First-principles data

PBE+D4 gives a 2D sheet of In$_6$S$_3$Se$_2$Te [Cm] (1 layer) (remark: doubtful: it includes the strain energy of another functional's geometry) a formation energy from the elements of -0.4 eV/atom.